Vacancy-assisted titanium migration in zirconium (P6$_3$/mmc) (on Zr's site, paired with a vacancy of Zr) was studied in optB86b-vdW on r²SCAN geometries, where its magnetic moment of Ti (at the transition state) equals 0.0 μB.